Relaxed structures from a DFT study of B on Al's site next to Ge on Al's site in AlN (P63mc)

They can include metastable forms, forms that only their symmetry keeps from distorting, and reference structures, such as a clean host or a free molecule. Many lattices were held, and may come from another functional. Learned potentials proposed many of the starting structures, and made any amorphous part.

A supercell with the defect (78 Al, 1 B, 1 Ge and 80 N atoms, net moment 1 μB), relaxed in HSE06:
160
Lattice="-12.4285 0 0 6.2142 -5.3817 9.9579 -1.5536 13.4542 0" pbc="T T T"
Al -12.461 1.698 0.012
Al -3.104 1.743 0.006
Al -9.315 1.765 0.012
Al -6.211 1.804 0.005
Al -4.652 4.474 0.001
Al -1.55 4.462 0
Al -3.104 7.174 0
Al -4.624 9.912 0.004
Al -1.587 9.936 0
Ge -12.476 12.406 0.011
Al -9.24 12.571 0.006
Al -6.165 12.58 0.014
B -3.182 12.558 0.009
N -1.572 -0.895 1.699
N -10.871 -0.876 1.949
N -7.756 -0.894 1.908
N -4.665 -0.888 1.911
N -9.32 1.793 1.907
N -6.218 1.798 1.906
N -3.115 1.791 1.901
N -0.002 1.782 1.902
N -10.881 4.477 1.896
N -7.771 4.484 1.898
N -4.66 4.483 1.902
N -1.552 4.48 1.899
N -9.325 7.174 1.897
N -6.212 7.177 1.897
N -3.106 7.173 1.902
N -0.003 7.185 1.89
N -10.875 9.877 1.893
N -7.765 9.867 1.899
N -4.662 9.868 1.901
N -1.56 9.879 1.898
Al -1.564 0.87 2.436
Al -4.649 11.672 2.438
Al -1.596 11.674 2.446
Al -10.874 0.923 2.511
Al -7.765 0.899 2.501
Al -4.666 0.901 2.498
Al -9.323 3.593 2.494
Al -6.217 3.592 2.493
Al -3.106 3.584 2.486
Al -0.004 3.581 2.489
Al -10.883 6.277 2.476
Al -7.767 6.28 2.482
Al -4.661 6.279 2.49
Al -1.549 6.279 2.483
Al -9.322 8.973 2.478
Al -6.213 8.97 2.49
Al -3.109 8.971 2.481
Al -0.003 8.981 2.48
Al -10.857 11.658 2.505
Al -7.76 11.656 2.499
N -9.321 -1.795 4.399
N -6.214 -1.804 4.403
N -3.097 -1.789 4.36
N -0.017 -1.78 4.356
N -7.769 0.897 4.4
N -4.666 0.897 4.396
N -1.555 0.88 4.356
N 1.554 0.905 4.403
N -9.324 3.593 4.398
N -6.22 3.591 4.395
N -3.104 3.584 4.386
N 0.001 3.586 4.393
N -7.769 6.28 4.381
N -4.661 6.279 4.395
N -1.547 6.278 4.384
N 1.545 6.276 4.372
N -9.324 8.975 4.376
N -6.218 8.964 4.399
N -3.108 8.973 4.381
N 0 8.974 4.388
Al -9.331 7.177 4.948
Al -7.766 -0.899 4.989
Al -4.657 -0.902 4.972
Al -1.56 -0.897 4.982
Al 1.546 -0.896 4.969
Al -9.32 1.8 4.99
Al -6.216 1.797 4.986
Al -3.104 1.787 4.968
Al -0.009 1.791 4.974
Al -7.772 4.494 4.988
Al -4.658 4.48 4.975
Al -1.553 4.485 4.978
Al 1.551 4.494 4.99
Al -6.221 7.166 4.988
Al -3.099 7.179 4.965
Al 0.005 7.176 4.981
Al -7.776 9.853 4.993
Al -4.661 9.868 4.967
Al -1.556 9.874 4.961
Al 1.557 9.86 4.988
N -9.342 7.182 6.822
N -6.226 -3.62 6.909
N -3.116 -3.6 6.88
N 0.001 -3.581 6.866
N 3.117 -3.599 6.895
N -7.766 -0.904 6.888
N -4.665 -0.911 6.879
N -1.559 -0.902 6.881
N 1.554 -0.903 6.874
N -6.217 1.797 6.885
N -3.106 1.786 6.873
N -0.003 1.794 6.879
N 3.108 1.796 6.888
N -7.776 4.501 6.895
N -4.656 4.476 6.87
N -1.552 4.484 6.88
N 1.556 4.505 6.901
N -6.229 7.145 6.905
N -3.088 7.183 6.858
N 0.015 7.175 6.887
Al -4.63 6.272 7.442
Al -6.218 -1.818 7.473
Al -3.112 -1.805 7.471
Al 0 -1.794 7.469
Al 3.108 -1.804 7.471
Al -7.767 0.893 7.473
Al -4.663 0.891 7.464
Al -1.554 0.896 7.472
Al 1.553 0.894 7.466
Al -6.219 3.6 7.466
Al -3.104 3.583 7.468
Al 0.005 3.595 7.472
Al 3.106 3.592 7.483
Al -7.84 6.302 7.483
Al -1.539 6.281 7.47
Al 1.582 6.307 7.506
Al -6.215 8.938 7.469
Al 3.093 8.917 7.505
Al -3.101 8.969 7.461
Al -0.004 8.971 7.469
N -4.498 6.268 9.321
N 4.628 -4.69 9.437
N -4.659 -4.572 9.392
N -1.54 -4.479 9.366
N 1.542 -4.476 9.368
N -6.225 -1.866 9.375
N -3.116 -1.819 9.371
N 0 -1.789 9.368
N 3.118 -1.83 9.373
N -4.671 0.883 9.367
N -1.55 0.897 9.37
N 1.559 0.888 9.367
N 4.662 0.881 9.372
N -6.234 3.618 9.362
N -3.101 3.58 9.37
N 0.027 3.611 9.371
N 3.11 3.584 9.378
N -1.483 6.282 9.37
N 1.683 6.391 9.441
N 4.275 6.382 9.386
Al -6.223 1.807 9.948
Al -4.66 4.496 9.95
Al -4.676 -0.924 9.956
Al -1.558 -0.902 9.957
Al -3.111 1.787 9.955
Al 0.012 1.803 9.954
Al -1.54 4.488 9.955
